Calculated properties

CSiTi$_2$ (space group R3m, rhombohedral) was studied in HSE06, where its ΔH$_f$ equals -0.88 eV atom⁻¹.

CaMg$_2$Pt$_3$ (space group P4/mmm, tetragonal) was studied in PBEsol, where its C$_{33}$ equals 173.4 GPa, its C$_{44}$ equals 64.39 GPa, its isotropic Poisson ratio (VRH) equals 0.309, its v$_L$ (polycrystal) equals 4.074 km s⁻¹, its polycrystalline transverse sound velocity equals 2.143 km s⁻¹ and its Debye characteristic temperature from elastic data equals 279.2 K.

AsBa$_2$CaNa$_3$P$_2$ (space group Amm2, orthorhombic) was studied in PBEsol (remark: doubtful), where its average ε$_∞$ equals 8.966 and its directionally averaged long-wavelength refractive index equals 2.994.

TaNbAsN (space group Pmm2) was studied in r2SCAN, where its lowest ω$_{opt}$(Γ) (< 0 if imaginary) equals 60.80 cm-1.

KO$_6$ScTi$_2$ (space group Imm2, orthorhombic) was studied in HSE06 (remark: doubtful), where its electron effective mass equals 1.33 m_0.

AuPSr$_2$ (space group Fm$\bar{3}$m, cubic) was studied in WC, where its computed minimum direct band gap equals 0.876 eV.

Within LDA, CrMo$_2$W (space group F$\bar{4}$3m, cubic) is found to have a G$_{VRH}$ of 130.2 GPa, a polycrystalline Young's modulus (Hill) of 341.0 GPa, a C$_{11}$ of 529.1 GPa, a C$_{12}$ of 184.2 GPa, a C$_{44}$ of 107.7 GPa and an isotropic Poisson ratio (VRH) of 0.310.

Measurements on BaWO4 (I41/a) find a refractive index of 1.84 (tetragonal, at 1064 nm). Within HSE06+BSE, scheelite-type barium tungsten oxide (initial structure: I41/a) is found to have an E$_b$ (lowest direct exciton) of 2.310 eV, an excitation energy of the lowest-lying bright excitonic state of 4.308 eV and a n$_{BSE}$(589 nm) of 1.889.

Within PBEsol, ordered BaMg$_{0.5}$Cd$_{1.5}$Ge$_2$ (space group C222, orthorhombic) ((001) biaxial strain, ε = -0.5%) (remark: doubtful) is found to have a DOS within ~0.2 eV of E$_F$ of 0.379 states/eV per atom.

Within LDA, ordered In$_{0.5}$Ga$_{0.5}$Se$_{0.5}$S$_{0.25}$Te$_{0.25}$ (space group Cm, monoclinic) is found to have an atomic volume of 26.5 Å³ per atom.

Cl$_2$FLu (space group C2/c, monoclinic) (pressure: 16 GPa) was studied in BLYP+D3, where its atomic volume equals 16.8 Å³ per atom.

Tl2ZrCl4IBr (space group Cm) (+4.5% biaxial strain in the (001) plane, other dimensions held) was studied in r2SCAN (remark: without LO-TO splitting), where its ω$_{max}$(Γ) equals 296 cm-1.